First-principles data

## La2PdGa7 in P-4m2
r2SCAN results
permittivity at 633 nm (ε1): -7.8
permittivity at 633 nm (ε2): 32

## CsHgPaBr6 in P-31c
r²SCAN+rVV10 results
band centre from the valence band top (filled shells, Pa 5f): -2.11 eV
electrons per atom (filled shells, Br 4p): 5.2
band centre from the valence band top (filled shells, Br 4p): -2.51 eV

## ZrGeTeSe3 in Cmc2_1
r²SCAN+rVV10 results
mean Bader charge (Zr): 1.84 e
mean Bader charge (Ge): 0.58 e
mean Bader charge (Te): -0.16 e
mean Bader charge (Se): -0.75 e

## TiV2W5 in I4/mmm
r2SCAN results
interband ε2 (3 eV): 19
interband ε2 (5 eV): 23

## CaRu2GaP in I4mm
r2SCAN results
states at the Fermi level: 0.34 per eV per atom

## LiAc4AuO8 in Cmmm
r2SCAN results
theoretical band gap: 1.9 eV

## Sc6Ge2BiTe3 in C2/m
r2SCAN results
field gradient Vzz (Ge): -1.04 ×10²¹ V/m²
field gradient's asymmetry (Ge): 0.67
quadrupole coupling size (Ge): 4.92 MHz
highest NQR line (Ge): 0.790 MHz
field gradient Vzz (Bi): 4.12 ×10²¹ V/m²
field gradient's asymmetry (Bi): 0.05

## KAlTe2 in C2/c
r²SCAN+rVV10 results
energy above hull: 10 meV/atom
cohesive energy: 3.36 eV/atom
density: 3.80 g/cm³
formation energy with spin-orbit coupling: -0.935 eV/atom

## Ca3Ga2Sn2 in Immm
r2SCAN results
field gradient Vzz (Ga): -3.85 ×10²¹ V/m²
field gradient's asymmetry (Ga): 0.17
quadrupole coupling size (Ga): 15.9 MHz
highest NQR line (Ga): 8.00 MHz
field gradient Vzz (Sn): -7.70 ×10²¹ V/m²
field gradient's asymmetry (Sn): 0.58

## half-Heusler TiIrSn
r2SCAN results
interband ε2 (3 eV): 9.4
interband ε2 (5 eV): 10

## Cs2Ho2HfTe6 in C2/m
r²SCAN+rVV10 results
mean electron mass: 0.57 electron masses

## La6P2Te3Se in C2/m
r²SCAN+rVV10 results
absorption of a small sphere in water (400 to 700 nm): 8.9 μm²/μm³
absorption of a small sphere in water (700 to 1350 nm): 22 μm²/μm³

## Ca3Pd7Al2 in R-3m
r2SCAN results
nearest neighbours (Pd–Al): 2.49 Å
nearest neighbours (Pd–Pd): 2.74 Å
nearest neighbours (Ca–Pd): 3.19 Å
nearest neighbours (Ca–Al): 3.21 Å

## MgIrSn in P4/nmm
r2SCAN results
mean interband ε2 from 800 to 2500 nm: 10

## Cs2SiTeSeS in C2/m
r²SCAN+rVV10 results
energy above hull: 1 meV/atom
cohesive energy: 3.57 eV/atom
density: 3.92 g/cm³
formation energy with spin-orbit coupling: -1.129 eV/atom

## Ca8Bi5P in I-4
r²SCAN+rVV10 results
states at the Fermi level per eV per atom of its element (Ca 3d): 0.27
states at the Fermi level per eV per atom of its element (Bi 6s): 0.006
states at the Fermi level per eV per atom of its element (Bi 6p): 1.14
states at the Fermi level per eV per atom of its element (P 3p): 0.24

## HfPd6Sb in P4/mmm
r2SCAN results
volume: 16 Å³ per atom

## La2MgAg in P4/mmm
r2SCAN results
shear modulus: 16.9 GPa
Young's modulus: 44.6 GPa
Poisson ratio: 0.32
density: 5.76 g/cm³
hydrostatic bulk modulus: 42.0 GPa
universal anisotropy index: 2.9

## Na2ThUN4 in P2/m
r2SCAN results
electron mass (along b): 3.7 m_e
electron mass (at 18° from c): 5.8 m_e
electron mass (at 18° from the normal to the bc plane): 16 m_e

## Y2NiAu3 in Pmm2
r2SCAN results
states at the Fermi level per eV per atom of its element (Y 4d): 0.85
states at the Fermi level per eV per atom of its element (Ni 3d): 0.68
states at the Fermi level per eV per atom of its element (Au 5d): 0.074

## Au6In2Sb in P-3m1
r2SCAN results
states at the Fermi level: 0.36 per eV per atom

## Mg8Ag in I4/mmm
r2SCAN results
theoretical band gap: 0.0 eV

## C14H18Cl3NO2S in P2_1
r²SCAN+rVV10 results
volume: 10 Å³ per atom

## Mn(BF4)2 in Pnma
r²SCAN+U results
net moment: 0.0 μB per atom

## Sc2Cr4Zn3C3 in C2/c
r2SCAN results
plasma frequency: 0.77 eV
rms Fermi velocity: 1.03 ×10⁵ m/s
resistivity times mean free path: 93.8 ×10⁻¹⁶ Ω m²
lowest plasma frequency: 0.74 eV
highest plasma frequency: 0.84 eV
resistivity times mean free path along best axis: 83.1 ×10⁻¹⁶ Ω m²

## C22H12MnO8 in P-1
r²SCAN+rVV10 results
electron density of states mass: 4.1 m_e
effective density of conduction states at 300 K: 2.1e+20 per cm³
distance to the next conduction band of its spin: 0.01 eV
hole density of states mass: 16 m_e
effective density of valence states at 300 K: 1.6e+21 per cm³
distance to the next valence band of its spin: 0.32 eV

## V3W4Mo in P4/mmm
r2SCAN results
energy of formation: -0.1 eV per atom

## Ti4GaC2As in P-6m2
r2SCAN results
shear modulus: 92.5 GPa
Young's modulus: 232 GPa
Poisson ratio: 0.26
density: 5.55 g/cm³
hydrostatic bulk modulus: 159 GPa
universal anisotropy index: 0.35

## ScCu2 in I4/mmm
r2SCAN results
mean Bader charge (Sc): 1.52 e
mean Bader charge (Cu): -0.76 e

## ScZr4In5 in P4/mmm
r2SCAN results
electrons per atom (filled shells, Sc 3d): 1.8
band centre from the Fermi level (filled shells, Sc 3d): -1.37 eV
electrons per atom (filled shells, Zr 4d): 3.1
band centre from the Fermi level (filled shells, Zr 4d): -1.57 eV
electrons per atom (filled shells, In 5s): 1.1
band centre from the Fermi level (filled shells, In 5s): -6.10 eV

## diiron nitride in P-1
r2SCAN results
plasma frequency: 2.13 eV
rms Fermi velocity: 1.94 ×10⁵ m/s
resistivity times mean free path: 22.3 ×10⁻¹⁶ Ω m²
lowest plasma frequency: 2.00 eV
highest plasma frequency: 2.20 eV
resistivity times mean free path along best axis: 20.9 ×10⁻¹⁶ Ω m²

## zircon-type dysprosium vanadate
r2SCAN results
hole mass (in the ab plane): 3.5 m_e
hole mass (along c): 6.8 m_e